Calculations on intermetallic Mg3CoRh2Sn3 (space group P-62m) with r2SCAN yield a paramagnetic Curie–Weiss temperature of 240 K. Calculations on R-3m Ca2AsI(0001) on C2/c CaGa4O7(20-1) with r²SCAN+rVV10 with HSE06 band edges (remark: this method missed its lab check) yield a valence band offset (film relative to the substrate) of 1.13 eV and a conduction band offset (film relative to the substrate) of -1.25 eV. With r2SCAN, we obtain for iridium-193 Mössbauer spectra of intermetallic CaIrGa3Al (space group Pmma) a quadrupole splitting ΔEQ of Ir of -0.26 mm/s, an electric field gradient Vzz at Ir of -1.67 ×10²¹ V/m² and a quadrupole asymmetry parameter for iridium of 0.06. With HSE06 + SOC, we obtain for tin iodide (SnI2) (space group C2/m) an intrinsic conductivity normalised by the scattering time τ along the axis of highest σ at 900 K of 3.1e-05 ×10¹⁸ per Ω m s, a σ2/τ (undoped, 900 K) of 1.5e-05 ×10¹⁸ per Ω m s and a σ/τ (no doping, third principal direction, T = 900 K) of 1.5e-05 ×10¹⁸ per Ω m s. With r2SCAN, we obtain for intermetallic NiRhIr (space group I4mm) a size of the Ir NMR quadrupolar coupling CQ of 73.4 MHz and a highest zero-field quadrupole resonance frequency of the Ir nuclei of 36.7 MHz. Calculations on iridium-193 Mössbauer spectra of yttrium hafnium iridium oxide (YHfIrO6) (space group P-31c) with r2SCAN yield a quadrupole splitting ΔEQ of Ir of 3.29 mm/s, an electric field gradient Vzz at Ir of 21.2 ×10²¹ V/m² and a quadrupole asymmetry parameter for iridium of 0.20. Calculations on intermetallic MnRh4CuAl2 (space group P4/mmm) with r²SCAN + SOC yield an orbital moment μL of Mn for b-axis magnetisation of 0.021 Bohr magnetons and a m_orb(Mn) for M ∥ c of 0.025 Bohr magnetons. With r2SCAN, we obtain for Co5Ga4Ge (space group P4/mmm) a real part ε1 of the complex permittivity for 633 nm light of 2.2. With r2SCAN, we obtain for the 197Au Mössbauer spectrum of Y3Ni2AuIn3 (space group P-62m) a quadrupole splitting ΔEQ of Au of 1.41 mm/s, an electric field gradient Vzz at Au of 13.3 ×10²¹ V/m² and a quadrupole asymmetry parameter for gold of 0.00. Calculations on osmium-189 Mössbauer spectra of BaOsTeO6 (space group P312) with r2SCAN yield a Mössbauer quadrupole coupling of osmium of -16.13 mm/s, an electric field gradient Vzz at Os of -22.7 ×10²¹ V/m² and a quadrupole asymmetry parameter for osmium of 0.00. With r²SCAN+rVV10 with HSE06 band edges, we obtain for the Cd2GeAs4(001)/La2SiO5(100) heterojunction a valence band offset (film relative to the substrate) of 2.48 eV and a conduction band offset (film relative to the substrate) of -3.03 eV. With HSE06 + SOC, we obtain for holes in the valence band of Gd2S3-type Sc2O3 (space group Pnma) a maximum PF/τ at 900 K of 46 ×10¹⁰ W/(m K² s). Calculations on TaCoNiPt (space group Pmmm) with r2SCAN (remark: The state that began with all its spins parallel has lost its moments, and lies 11 meV per spin above this order in r2SCAN, which is far less than parallel spins do in the model. So its spins don't follow the model, and none of these values can be relied on) yield a Néel temperature TN of 136 K, a magnetic ordering temperature in the mean-field approximation of 189 K, a magnon band width of 159 meV and a minimum spin-wave velocity of 51 km/s. With r²SCAN+rVV10, we obtain for barium palladium arsenide (Ba6PdAs2) (space group C2/m) a V/N of 49.2 Å3/atom. With r2SCAN, we obtain for the 193Ir Mössbauer spectrum of V2Rh9Ir (space group P4/mmm) a quadrupole splitting ΔEQ of Ir of 0.06 mm/s. Calculations on intermetallic ScZrFeCo (space group F-43m) with r²SCAN + SOC yield a m_orb(Fe) for M ∥ c of 0.024 Bohr magnetons and a Fe orbital magnetic moment (spin quantization axis along a) of 0.027 Bohr magnetons. With r²SCAN with HSE06 band edges, we obtain for W on Ta's site in monoclinic RbTaO3 (space group C2/m) (site 4i at 0.26 0 0.7) an E(1+/0) - E_VBM of 3.92 eV, an E_CBM - E(1+/0) of 1.22 eV, an E(0/1-) - E_VBM of 4.77 eV and an E_CBM - E(0/1-) of 0.36 eV. Calculations on the tetragonal ZrO2(001)/Pb2ZrTiO6(110) [perovskite (100)] heterojunction with r²SCAN+rVV10 with HSE06 band edges (remark: this method missed its lab check) yield a conduction band offset (film relative to the substrate) of 1.03 eV. With r²SCAN with HSE06 band edges, we obtain for Nb at the Ti position (Nb_{Ti}) in Sr2TiO(PO4)2 (space group Cc) (remark: further charges may be stable) a classical hole capture barrier (q = 0) of 2.61 eV. With r²SCAN+rVV10 with HSE06 band edges, we obtain for a film of hexagonal NbN(10-10) on PbS(100) (remark: this method failed a lab check: a barrier's change between two metals on one substrate) a barrier height ΦBn of 0.28 eV and a barrier height ΦBp of 0.02 eV. Calculations on W on Sb's site in Li3SbO4 (space group P2/c) (in the growth that favours it most) with r²SCAN with HSE06 band edges yield a defect formation energy ΔHD,q (q = +1, EF = EV) of -2.66 eV, a defect formation energy ΔHD,q (q = 0, EF = EV) of 1.41 eV and a defect formation energy ΔHD,q (q = -1, EF = EV) of 5.93 eV. With r2SCAN, we obtain for AgGaSeS (space group Cc) an rms vibrational amplitude of silver along a single axis at T = 298 K of 0.173 Å, an rms vibrational amplitude of gallium along a single axis at T = 298 K of 0.108 Å, an rms vibrational amplitude of selenium along a single axis at T = 298 K of 0.117 Å and an rms vibrational amplitude of sulfur along a single axis at T = 298 K of 0.115 Å. With r²SCAN+rVV10, we obtain for barium sulfide (Ba3S2) (space group R-3m) a (ρλ)_max (worst transport axis) of 155 ×10⁻¹⁶ Ω m². Calculations on RhCu6Au (space group P4/mmm) with r2SCAN yield an electric field gradient Vzz at Au of -0.87 ×10²¹ V/m², a quadrupole asymmetry parameter for gold of 0.00, a size of the Au NMR quadrupolar coupling CQ of 11.5 MHz and a highest zero-field quadrupole resonance frequency of the Au nuclei of 5.73 MHz.